Calculated properties

At the PBEsol ΔSCF on r²SCAN+rVV10 geometries level, a Cl atom (bonded to Al) of intact adsorbed AlCl3 on pristine RuAl(110) (coverage = 1.00/nm2) (remark: its lab check passed, but had no case like this; at best metastable, as a reacted form is lower) shows a binding energy of the Cl 2p3/2 photoemission line (zero at the Fermi level, calibrated using one measured line) of 198.56 eV.

According to r²SCAN, an O atom (bonded to 2 In and 1 Ga; 2.59 Å from the defect) at interstitial H (charge -1; as a hydroxyl; nearest metals Zn at 2.4 Å, Ga at 2.6 Å, In at 2.6 Å, In at 2.9 Å and Zn at 3.2 Å) in a-InGaZnO4 (remark: not checked against measurements; a learned potential made the glass; it may ionize in a larger cell; metals trap two of the electrons, and in HSE06 such forms are almost never as stable as charge +1; includes a lasting rearrangement of the glass; without the cell's charged background, about 0.2 eV higher per unit of positive charge; with the core hole its sign may differ) has an initial-state O 1s core-level shift (CLS) from the mean O binding energy in the defect-free film of -0.42 eV and a ΔE_B(O 1s, initial state) with respect to the same site in the defect-free cell of -0.08 eV.

According to optB88-vdW on rev-vdW-DF2 geometries, an ordered monolayer of the thiol C12H23F3S (R-SH → RS* + H*, R = 12,12,12-trifluorododecyl, H* on a surface anion) on bare α-Al2O3(0001) (3.41 molecules per nm², 2 per cell) (remark: not checked against measurements) has a ΔE_rxn per molecule (vs uncoated surface + gas, negative if favourable) of -2.87 eV.

At the HSE06 on r²SCAN geometries level, an O atom (bonded to 3 In and 1 Ga; 2.68 Å from the defect) at an O vacancy holding two H (charge +2; as one H on metal and a hydroxyl; the missing O was bonded to 2 In and 2 Ga; nearest metals Ga at 2.0 Å, In at 2.2 Å, Ga at 2.2 Å, In at 2.7 Å and Ga at 3.4 Å) in amorphous indium-gallium oxide (3:1 In:Ga) (remark: such values missed their lab check; a learned potential made the glass) shows a ¹⁷O quadrupole coupling C_Q (eQV_zz/h) of 2.85 MHz.

At the transition-state theory on HSE06-D3(BJ)//r²SCAN+rVV10 level, the reaction [C2H6N]* + MoO2Cl2 → Cl* + [C2H6N]MoO2Cl at a full inhibitor layer of (dimethylamino)trimethylsilane (bound by SiMe3(NMe2) → SiC3H9* + C2H6N*; 0.8 per nm²) on clean, unfunctionalized surface of amorphous HfO2 (10 Pa gas pressure, 1.19 nm² cell) (remark: not checked against measurements; from a constrained structure, not a true saddle; in the adsorbed product the ligand only bridges to the surface; one patch of a glass that a learned potential made; with estimated vibrations) shows a lg(k_rev/s⁻¹), T = 400 °C of 10.6.

According to rev-vdW-DF2, SiH2I2(ads) → SiH2I(ads) + I(ads) on tetragonal MoSi2(112) (Si termination, Si precoverage 16.9 nm⁻²) (supercell area of 1.24 nm²) (remark: the layer has a lower arrangement that the search missed; the surface itself rearranges; counts from the reactant's rearranged layer) has a d_TS(Si-I), breaking bond of 2.56 angstrom, a modulus of the imaginary harmonic frequency of the transition structure on a rigid slab of 70 1/cm, a net charge on the adsorbate at the saddle point (Bader partitioning) of -0.15 e and a zero-point energy correction to the forward activation energy of -0.02 eV.

At the B2GP-PLYP-D3(BJ)//ωB97X-D3(BJ) level, the gas-phase dissociative ionization e⁻ + SiH2(iBu) → SiH2 + iBu⁺ (rearranged) + 2 e⁻ (remark: not checked against measurements) shows a 0 K thermochemical threshold energy of 9.13 eV.

At the r²SCAN+rVV10 level, a freestanding (101)-oriented tetragonal Hf0.5Zr0.5O2 (P42/nmc) thin film with a thickness of 5 cation layers (indices based on a 3.6 × 3.6 × 5.2 Å unit cell, alternating Hf/Zr layers, 1 substitution(s) of 2 F for one O per 45 Å² on each side) (remark: the same calculation in HSE06 missed its lab check; the k-mesh can miss a band edge) shows an ionisation energy I from bulk E_v at the face with higher E_vac of 8.43 eV and a bulk-referenced ionization potential on the side with the lower vacuum level of 8.40 eV.